| Compound | Functional | Remark | ΔE$_{r}$ (each adsorbed species calculated separately) [eV] |
|---|---|---|---|
| conversion of surface-bound SiIN(C(CH$_{3}$)(NCH(CH$_{3}$)$_{2}$))(CH(CH$_{3}$)$_{2}$) to surface-bound SiN(C(CH$_{3}$)(NCH(CH$_{3}$)$_{2}$))(CH(CH$_{3}$)$_{2}$) plus one iodine adatom on the cobalt/silicon-terminated (100) face of CoSi | RPBE//rev-vdW-DF2 | not checked against measurements | -0.22 |